Computed values

r2SCAN gives Ba2Pt2In (C2/c) a bulk modulus of 58 GPa.

r2SCAN predicts that PdSbO4 (I41md) has a sizes of spin moments (with spin-orbit coupling, Pd) of 0.65 μB and a net spin moment (with spin-orbit coupling) of 0.99 μB per formula unit.